Computed values

Calculations on K$_2$NaYAl$_2$V$_8$Si$_{14}$O$_{46}$ in P1, #1 with r2SCAN+U+rVV10 (remark: the magnetic order is undecided) yield a largest local moment of 1.54 μB, a saturation magnetization of 0.04 T and an energy of the lowest non-ferromagnetic order relative to the ferromagnetic state of -7 meV per magnetic atom. Calculations on Fe$_5$Pt$_2$ in C2/m, #12 with r2SCAN yield a largest local moment of 3.06 μB, a saturation magnetization of 2.00 T, an abs((N_↑ − N_↓)/(N_↑ + N_↓)) at E$_F$ of 63 % and an energy of the lowest non-ferromagnetic order relative to the ferromagnetic state of 99 meV per magnetic atom. Calculations on HfMoO$_4$ in P4/mmm, #123 with r2SCAN+U yield a largest local moment of 1.32 μB, a saturation magnetization of 0.00 T and an energy of the lowest non-ferromagnetic order relative to the ferromagnetic state of -4 meV per magnetic atom. Calculations on Li2Cu2O3 in P-1 with r2SCAN yield a largest local moment of 0.64 μB, a saturation magnetization of 0.00 T and an energy of the lowest non-ferromagnetic order relative to the ferromagnetic state of -34 meV per magnetic atom.